Simulation summary

* ZrGe2 in Cmcm, No. 63: r2SCAN meta-GGA ΔE_f -0.63 eV atom⁻¹
* RhZrSbSe5 in Pm, No. 6, spin-restricted: r2SCAN+rVV10 theoretical density 5.76 g/cm3, cohesive energy E_c 4.30 eV atom⁻¹